DFT results

- Pd12Ag3Cu [P4/mmm], neutral palladium vacancy (V_Pd) (site 2 of 5), 32-atom supercell: r2SCAN+D3(BJ)-ATM mean density of states in a window of roughly ±0.4 eV centred on EF 0.910 states/eV per atom
- Nb6Mo5Rh [C2/m], neutral antisite rhodium on the molybdenum sublattice (Rh_Mo) (site 2 of 3), 24-atom supercell: r2SCAN+SOC (remark: doubtful: the average over energy may be far from the value at the Fermi level itself, and can even change the other way) mean density of states in a window of roughly ±0.4 eV centred on EF 0.554 states/eV per atom
- Hf5NbIn2 [C2/m]: PBEsol (remark: doubtful: it relaxed to a cell whose proportions differ from the given one's by over 8%) mean density of states in a window of roughly ±0.4 eV centred on EF 0.917 states/eV per atom
- Hf2Ti3Si4 [P2_1/c], vanadium incorporated on the hafnium sublattice, substitution level 1/8: r2SCAN+SOC mean density of states in a window of roughly ±0.4 eV centred on EF 0.532 states/eV per atom
- Ca2Ni3GaSi4 [C222]: r2SCAN mean density of states in a window of roughly ±0.4 eV centred on EF 0.383 states/eV per atom
- Ca2PtPdSn4 [Amm2], neutral palladium vacancy (V_Pd), 32-atom supercell: HSE06 mean density of states in a window of roughly ±0.4 eV centred on EF 0.300 states/eV per atom
- Hf3ZrTi2Ag6 [Cmm2]: HSE06 mean density of states in a window of roughly ±0.4 eV centred on EF 0.440 states/eV per atom, mixing energy relative to HfZrAg2 and HfTiAg2 in the P4mm structure 7.909 meV atom⁻¹
- SrAgAl6 [P4/mmm], copper incorporated on the silver sublattice (Cu_Ag), substitution level 1/4: r2SCAN mean density of states in a window of roughly ±0.4 eV centred on EF 0.251 states/eV per atom
- Sr3Pd4Bi2Sb2 [P-3m1]: rev-vdW-DF2 mean density of states in a window of roughly ±0.4 eV centred on EF 0.350 states/eV per atom
- AlB2-type MgB2 [P6/mmm], nickel incorporated on the magnesium sublattice (Ni_Mg), substitution level 1/8: r2SCAN+rVV10 mean density of states in a window of roughly ±0.4 eV centred on EF 0.219 states/eV per atom
- Y4Rh [I-42d], Co substituting for Rh, 1 in 6: r2SCAN (remark: doubtful) mean density of states in a window of roughly ±0.4 eV centred on EF 0.946 states/eV per atom, spin polarization near the Fermi level 8.09 %, net magnetic moment of the simulation cell (spin only) 5.586 μ_B, maximum spin magnetic moment on a single atom 0.080 μ_B
- Ti3Co5 [Cmmm]: r2SCAN (remark: doubtful: it relaxed to a cell whose proportions differ from the given one's by over 8%) mean density of states in a window of roughly ±0.4 eV centred on EF 0.736 states/eV per atom, spin polarization near the Fermi level -1.02 %, maximum spin magnetic moment on a single atom 1.550 μ_B
- Hf5IrGa2 [Fmmm]: SOGGA mean density of states in a window of roughly ±0.4 eV centred on EF 1.015 states/eV per atom
- Ca2Cu4ZnGe3 [P-4m2], neutral Ge vacancy (5-fold site), 30-atom cell: PBEsol mean density of states in a window of roughly ±0.4 eV centred on EF 0.414 states/eV per atom
- NbV2C [Cmcm]: LDA mean density of states in a window of roughly ±0.4 eV centred on EF 0.546 states/eV per atom
- Mg2Au4AgZn [P4/mmm], neutral antisite silver on the gold sublattice (Ag_Au), 32-atom supercell: HSE12s mean density of states in a window of roughly ±0.4 eV centred on EF 0.239 states/eV per atom
- CrCo2GaC [P4/mmm]: r2SCAN mean density of states in a window of roughly ±0.4 eV centred on EF 0.559 states/eV per atom, spin polarization near the Fermi level -30.43 %, maximum spin magnetic moment on a single atom 1.725 μ_B
- NbS [P-3m1], B substituting for S, 1 in 18: GFN1-xTB (tight binding) mean density of states in a window of roughly ±0.4 eV centred on EF 1.666 states/eV per atom
- TaSi2 [P3_212], vanadium incorporated on the silicon sublattice, substitution level 1/18: rev-vdW-DF2 mean density of states in a window of roughly ±0.4 eV centred on EF 0.350 states/eV per atom
- ordered SnSi0.5Ge0.5Te3 [P31m]: rMS-RPBEl mean density of states in a window of roughly ±0.4 eV centred on EF 0.338 states/eV per atom
- ordered Pd3PtZn0.5Cd1.5 [I4mm]: HSEsol mean density of states in a window of roughly ±0.4 eV centred on EF 0.429 states/eV per atom
- Hf3Si2 [P4/mbm]: optB86b-vdW mean density of states in a window of roughly ±0.4 eV centred on EF 0.669 states/eV per atom
- PdNi5PtGe4 [P3m1], In substituting for Ge (8-fold site), 1 in 12: r2SCAN mean density of states in a window of roughly ±0.4 eV centred on EF 0.521 states/eV per atom
- Nb2Mo3Se10, tungsten incorporated on the niobium sublattice (W_Nb) (site 2 of 2) in a sheet, substitution level 1/4: GFN1-xTB (tight binding) mean density of states in a window of roughly ±0.4 eV centred on EF 0.681 states/eV per atom